formula	theory	remark	result
Σ59 (3 3 10)[1-10] symmetric tilt grain boundary in bcc Mo	RPBE	the same calculation in r2SCAN missed its lab check	E_GB 1.960 J/m²
the Σ21 (541)[-111] symmetric tilt grain boundary in fcc Al	DFT (PBEsol)	the same calculation in r2SCAN missed its lab check	E_GB 0.503 J/m²
Σ43 (335)[1-10] symmetric tilt grain boundary in fcc Rh	r2SCAN meta-GGA	this method missed its lab check; a lower structure may exist	E_GB 1.221 J/m²; excess volume per unit interface area 0.20 Å
the (10-13) twin boundary in WC-type MoP	r2SCAN meta-GGA	not checked against measurements	E_GB 1.444 J/m²; excess volume per unit interface area 0.39 Å